Simulation summary

Task: estimate the DFT-r2SCAN result for Ni2Pd9Zn [P4/mmm].
Answer: enthalpy of formation -0.09 eV/atom